fluorinated wurtzite ZnO(10-10), with 11.9 F per nm², surface Zn atom (bonded to 2 O and F, and to F of the adsorbate; 2.6 Å below the adsorbate-free surface's top heavy atom) beside reacted MoF6 (split into F5MoO (with O from the slab, on Zn) and F (on Zn)), coverage 0.75 per nm²; PBEsol ΔSCF on r2SCAN+rVV10 geometries (remark: its lab check passed, but had no case like this; the surface is metastable, as it has a lower form; its calibration, in a metal, may not carry over; other products may be lower); Zn 2p3/2 core ionization energy (relative to the vacuum level of the surface with no adsorbate, calibrated using one experimental peak) 1028.23 eV